First-principles data

Y₂BiO₂ (I4/mmm, no. 139) by DFT (r2SCAN) → volume 20.2 Å³/atom
SrMgAsBr (P4/nmm, no. 129) by optB88-vdW → lowest optical phonon at the zone centre (negative if imaginary) 43.44 cm⁻¹
Be2Si2P3Sb (C2) by TASK → hole mass (harmonic mean over directions) 0.285 m_e
ZrAlN₂ (I4₁/amd, no. 141), keeping the NbAlN₂ lattice by SG4 → calculated band gap 0.00 eV
MoW₂N₃ (R32, no. 155) by HSE12s → volume 9.9 Å³/atom
Lu₂Sn (P6₃/mmc, no. 194) by r2SCAN+SOC → energy of formation -0.53 eV/atom
Li₃UO₄ (I4/mmm, no. 139), ε_[100] = +1%, uniaxial by PET-OMat-S (machine-learned potential) (remark: without LO-TO splitting) → top optical phonon 595 cm-1
Sn₈SSe₆Te (Cmmm, no. 65) by DFT (r2SCAN) (remark: without LO-TO splitting) → top optical phonon 161 cm-1
Mo₂SSe₂Te (Pm, no. 6) by HSE06+D3 → calculated band gap 1.33 eV
HfZrGe₂O₈ (Cm, no. 8), under 20 GPa pressure by DFT (r2SCAN) (remark: without LO-TO splitting) → top optical phonon 889 cm-1
HgZn₃Se₂Te₂ (R3m, no. 160) by r2SCAN+D3(BJ) → volume 26.7 Å³/atom
SrSn2Te3 (P-3m1) by DFT (r2SCAN) (remark: without LO-TO splitting) → top optical phonon 142 cm-1
HfNb₅ (Cmmm, no. 65) by hybrid DFT (HSE06) → energy of formation 0.06 eV/atom
YInS2 (R-3m) by HSE03 → calculated smallest direct gap 2.593 eV, hole mass (harmonic mean over directions) 0.300 m_e
Mg₂SiS₄ (I-42m, no. 121) by DFT (r2SCAN) (remark: without LO-TO splitting) → top optical phonon 536 cm-1
MgGeBi₂ (I-42d, no. 122) by DFT-PBEsol → elastic constant C44 15.58 GPa, Poisson's ratio (Hill average) 0.356, longitudinal speed of sound in a polycrystal 2.872 km/s, transverse speed of sound in a polycrystal 1.357 km/s, elastic Debye temperature 140.2 K
Ba₂CaSb₂ (P-3m1, no. 164), keeping the Ba₂SrSb₂ lattice by HSE12s → calculated band gap 0.64 eV
FeBe₃ (P4/mmm, no. 123) by DFT (r2SCAN) (remark: not the ground state) → density of states within about 0.4 eV of the Fermi level 0.343 states/eV per atom, largest spin moment on one atom 1.698 μB
Sc₂TaNbSe₈ (C2, no. 5) by PET-OMAD-S (machine-learned potential) → energy of formation -0.99 eV/atom
Ac₄N₂O₂BrCl (Cm, no. 8) by MACE-MPA-0 (machine-learned potential) → volume 24.4 Å³/atom
InCl₂Br (C2/m, no. 12), [010]–[001] shear strain: +3% by rVV10 → lowest optical phonon at the zone centre (negative if imaginary) 52.46 cm⁻¹
Sn₂PtSe₆ (P-3m1, no. 164) by SCAN+rVV10 (remark: doubtful: the gap is so narrow that the bands may be crossed or inverted) → calculated band gap 0.14 eV
ZrTaN (P4/nmm) by DFT-PBEsol → density of states within about 0.4 eV of the Fermi level 0.440 states/eV per atom
BaCrF₆ (R-3m, no. 166) by DFT (r2SCAN) (remark: without LO-TO splitting) → top optical phonon 618 cm-1